Computed values

baddeleyite-type hafnium oxide, nearest-neighbor N<sub>O</sub>–N<sub>O</sub> pair, charge +1, spin 1/2, on the O site with 3 Hf at a mean 2.08 Å and the O site with 3 Hf at a mean 2.08 Å, about C1 symmetry, nucleus: Hf with 6 O at 2.04 to 2.26 Å and 1 N at 2.19 Å, 3.04 Å from the atom with the most spin by DD-PBE0 on HSE06 geometries (remark: the isotropic part lacks core polarization) -> isotropic ¹⁷⁷Hf hyperfine coupling a 82.2 MHz, axial ¹⁷⁷Hf hyperfine coupling b (A∥ = a + 2b) 6.40 MHz